According to r2SCAN+rVV10, Ag(001) on YF3(001) (β-YF3 structure) has an interfacial distance of 2.28 Å.
At the r2SCAN+rVV10 level, P4/nmm LaOF(001) on Fm-3m HfN(100) (remark: this method missed its lab check) shows a bulk-crystal DC dielectric constant of the film material in the thickness direction of 10.7 and an ion-clamped dielectric constant of the film's bulk crystal perpendicular to the film plane of 3.15.